PBEsol ΔSCF on r2SCAN+rVV10 geometries gives a C atom (bonded to H and 2 C; C-C 1.36 to 1.47 Å; one of 2 alike) of intact adsorbed MgCp2 on (2×2) phase of fcc-site O on Ir(111) at 1/4 ML coverage (surface coverage 0.98 nm⁻²) (remark: its lab check passed, but had no case like this; partly dissociated, with a bond stretched by over 18%) a C 1s binding energy (referenced to the Fermi level, calibrated to one measured line) of 283.54 eV.
r2SCAN molecular dynamics predicts that the recoil ejection of SiF from the surface of F-terminated Si(100)-(2×1) (one F per dimer atom) (8.553 eV center-of-mass recoil of SiF along the outward normal, with its Si atom 1.51 Å below the highest atom and 3 Si-Si bonds to the substrate, cell area 1.18 nm², T = 0 K, one trajectory) has a m(SiF) within the atomic spheres at t = 101.93 fs of 0.16 μ_B and a m(SiF) within the atomic spheres at t = 124.7 fs of 0.20 μ_B.
PBEsol gives a 3-atom Sb cluster on monolayer MoS2 (lowest form found, unreacted with the surface) (remark: the same calculation in r2SCAN+rVV10 missed its lab check) a cluster binding energy per atom vs. separated adatoms on the surface (positive = bound) of 1.72 eV, a detachment energy of one atom to an isolated adatom of 2.43 eV and a mean adsorption energy per atom relative to free atoms (positive = exothermic) of 2.19 eV.
optB88-vdW//rev-vdW-DF2 predicts that the reaction N2H4* → NH2NH* + H* on Ru(0001) precovered with 0.6 cymene per nm² (1.59 nm² cell, cymene: p-cymene) (remark: the same calculation in rev-vdW-DF2 missed its lab check on clean surfaces' barriers; any barrier to entering the layer is left out) has an apparent activation barrier, referenced to the gas-phase reactant of -0.56 eV.
PBEsol + Kubo-Greenwood gives random vacancies on the Rh sublattice of RhAl in Pm-3m, no. 221 (c = 6.1/100 per lattice site, or 12% relative to Rh sites only, static ions, directional average) (remark: not checked against measurements) an electrical resistivity in the T → 0 limit of 69.5 μΩ cm and a residual resistivity per unit defect concentration of 11 μΩ cm per % of sites.
HSE06 predicts that H on Ge's site in zinc-blende GeSi in F-43m has a FWHM at 300 K of the luminescence from electron capture by a centre of charge 0 of 0.33 eV.
RPBE//rev-vdW-DF2 predicts that cleavage of CHCHC* into CHC* and CH* on γ-TiAl(110) terminated by Al (remark: not checked against measurements) has a Δ$_{r}$E for separately adsorbed species of -0.42 eV.
r2SCAN predicts that a Ga atom (bonded to 5 O; to 4 O without the defect; 2.78 Å from the defect) at an O vacancy (charge +2; the missing O was bonded to 2 In and 1 Ga; nearest metals In at 2.2 Å, In at 2.4 Å, Ga at 2.8 Å, Ga at 3.1 Å and Ga at 3.4 Å) in amorphous In-Ga oxide (In:Ga = 1:1) (remark: such values missed their lab check; a learned potential made the glass; includes a lasting rearrangement of the glass; the sign means little, as η is near 1) has a ⁷¹Ga quadrupolar coupling constant C_Q of -20.5 MHz and an electric field gradient asymmetry parameter of 0.98.
HSE06 (relaxed in HSE06) + transition-state theory with r2SCAN prefactors predicts that H_i in low-density a-InGaZnO$_{4}$ (ρ = 5.24 g/cm³) (168-atom cell, configuration 5) (remark: a learned potential made the glass; the activation energy is too high, to judge by measurements) has a defect diffusivity at 100 °C in charge state +1, as log10(D in cm²/s) of -15.8, a defect diffusivity at 200 °C in charge state +1, as log10(D in cm²/s) of -12.8, a defect diffusivity at 300 °C in charge state +1, as log10(D in cm²/s) of -11.0 and a defect diffusivity at 400 °C in charge state +1, as log10(D in cm²/s) of -9.7.
RPBE//rev-vdW-DF2 gives an adlayer of CO on Co(0001) (0.85 nm² cell) (remark: not checked against measurements; a forced packing, past saturation) a mean adsorption energy (per adsorbate, negative for favorable adsorption) at a surface density of 15.3 nm⁻² of -0.54 eV.
r2SCAN predicts that an O atom (bonded to 1 In and 2 Zn; 2.88 Å from the defect) at an O vacancy holding one H (charge -1; as H on metal; the missing O was bonded to 1 In, 1 Ga and 2 Zn; nearest metals In at 1.4 Å, In at 2.1 Å, In at 2.1 Å, Zn at 3.0 Å and Ga at 3.4 Å) in amorphous In-Ga-Zn oxide (In:Ga:Zn = 4:2:3) (remark: such values missed their lab check; a learned potential made the glass; metals trap two of the electrons, and in HSE06 such forms are almost never as stable as charge +1) has a nuclear quadrupole coupling constant C_Q of ¹⁷O of 4.35 MHz and an electric field gradient asymmetry parameter of 0.24.
ωB97M-V//ωB97X-D3(BJ) predicts that the gas-phase dissociation HfF4(NMe3)⁻ → HfF4⁻ + NMe3 (remark: not checked against measurements; the ion is at best metastable; a dipole-bound anion wouldn't show in this basis) has a dissociation energy at 0 K of 0.43 eV.
HSE06 on r2SCAN geometries predicts that glide on (0001) with slip vector 1/3[2-1-10] in ZnO in P6$_{3}$mc, no. 186 (on the shuffle plane) (remark: not checked against measurements) has an unstable SFE with out-of-plane relaxation only of 1226 mJ/m².
r2SCAN gives V_O near the a-HfO$_{2}$/a-In$_{3}$GaZn$_{2}$O$_{8}$ interface (2.0 Å into the amorphous HfO2 from interface 1, total charge +1, reaction: H in the O vacancy → the vacancy + H on a nearby anion) (remark: one path at one site in one model; may include a change elsewhere in the stack; not checked against measurements) a ΔE‡ (forward) of 1.87 eV.
HSE06 on r2SCAN geometries predicts that the intrinsic stacking fault (ISF) on (111) in AlN in F-43m, no. 216 has an electron potential-energy step across the fault, towards the cation face of 0.497 eV.
r2SCAN predicts that an O atom (bonded to 2 In and 1 Ga at 1.82 to 2.10 Å) in amorphous mixed oxide of indium, gallium and zinc in the atomic proportions 3:1:2 (quenched sample no. 2, free of defects) (remark: such values missed their lab check; a learned potential made the glass) has a nuclear quadrupole coupling constant C_Q of ¹⁷O of 4.66 MHz and an electric field gradient asymmetry parameter of 0.31.
r2SCAN+rVV10 gives wurtzite AlN with Zn on 16.7% of the cation sites and Hf on 16.7% of the cation sites (stress-free, one quasi-random Al32Zn8Hf8N48 cell, single domain) a clamped-ion piezoelectric coefficient e33 of -0.59 C m⁻², an internal-strain part of the piezoelectric stress constant e33 of 2.70 C m⁻² and a clamped-ion elastic stiffness C33 of 417 GPa.
PBE0-D3(BJ)/SMD//B3LYP-D4 predicts that the aqueous cleavage of the Ga-P bond of Ga(OH)2(H2O)-PH2 (a cluster model of GaP) by HF2⁻ (3 further explicit waters, etchant at 1 mol/L, a path on which the metal first binds the new group) (remark: this method missed its lab check; in ωB97M-V/SMD it lies below a neighboring minimum, so is no barrier from that side; includes the metal's uptake of water; the metal may hold too few waters) has a Gibbs free energy of TS3 (Ga-P bond cleavage) relative to the separated reactants at 25 °C of 0.5 kJ/mol.
one-shot HSE06 on r2SCAN+rVV10 orbitals and geometries gives a freestanding (100)-oriented film of rocksalt MgO (Fm-3m, 7 cation layers thick) (3×3 cell, bare, doped with 1 Ca for Mg per 79 Å² cell, dopants in the outermost cation layer) (remark: not checked against measurements) a solution energy (taking up rock-salt CaO and giving off rock-salt MgO) of 0.037 eV per Ca.
optB88-vdW//r2SCAN+rVV10 predicts that the reaction O-[C4H12NSi]* + HfCl4 → O-HfCl3* + [C4H12NSi]Cl at a full inhibitor layer of bis(dimethylamino)dimethylsilane (bound by SiMe2(NMe2)2 + H* → SiC4H12N* + C2H7N; 0.7 per nm²) on SiOCH model surface of methylated a-SiO$_{2}$ (2.8 Si-CH$_{3}$/nm², 1.4 OH/nm²) (slab cell with a surface area of 1.45 nm²) (remark: not checked against measurements; one patch of a glass that a learned potential made; the slab may have a lower form) has a transition-state energy relative to the separated reactants of 1.22 eV, a reaction barrier from the adsorbed state of 1.88 eV, a reaction energy before product desorption, relative to the separated reactants of -0.74 eV and a reaction energy to the fully separated products, referenced to the separated reactants of 0.20 eV.
HSE06 gives hexagonal wurtzite AlN containing yttrium on 25% of cation sites, arranged as whole columns along [0001] (Al$_{36}$Y$_{12}$N$_{48}$ supercell, zero stress) (remark: the same calculation in r2SCAN+rVV10 missed its lab check) an ε$_{∞}$,⊥ of 4.79 and an ε$_{∞}$,∥ of 4.76.
PW6B95-D3(BJ)//ωB97X-D3(BJ) gives an intermediate of the gas-phase ligand exchange NbF5 + Al(CH3)3 → Nb(CH3)F4 + Al(CH3)2F (singlet, with both the old and the new bonds) (remark: not checked against measurements) an enthalpy at 298 K with respect to the infinitely separated reactants of -105.0 kJ/mol.
HSE06+rVV10 on r2SCAN+rVV10 geometries predicts that one Al atom on an ideal, vacancy-free InSe ML membrane (freestanding) (remark: the same calculation in r2SCAN+rVV10 missed its lab check; may not be converged) has a binding energy at the most stable site, relative to the free atom (positive = bound) of 1.14 eV and a transition-state energy for penetration relative to the free atom of -0.46 eV.
r2SCAN gives an O vacancy in a stack of monoclinic HfO2(010) between TiN(001) electrodes (6.9 Å from the electrode's outer plane at interface 2, in the monoclinic HfO2, at a site bonded to 4 Hf, 9.4×10¹³ per cm²) (remark: one site in one model) a charge state adopted at the electrode's Fermi energy of 0.00 e, a number of electrons donated to the metal gate by the defect, Bader partitioning of -0.01 and a shortest distance across the vacancy, Hf-Hf of 3.28 Å.